DFT results

compound	symmetry	functional	remark	Pugh's ductility index (B/G)	speed of longitudinal sound waves [km s⁻¹]	vt [km s⁻¹]	Debye velocity [km s⁻¹]	Debye temperature (ΘD) [K]	κ_min [W/m-K]
Ba2ScHfSe6	Fm-3m	r2SCAN+rVV10	metallic, and in good metals electrons carry most of the heat	2.07	4.22	2.29	2.55	250	0.53